{"formula": "ScMnCo", "sg": "P4mm", "xc": "r²SCAN", "remark": "the magnetic order is undecided", "magnetic moment per atom [Bohr magnetons per atom]": 0.00}
{"formula": "Cs8Li5Cu3Te8", "sg": "P222", "xc": "HSE06+D3", "magnetic moment per atom [Bohr magnetons per atom]": 0.00}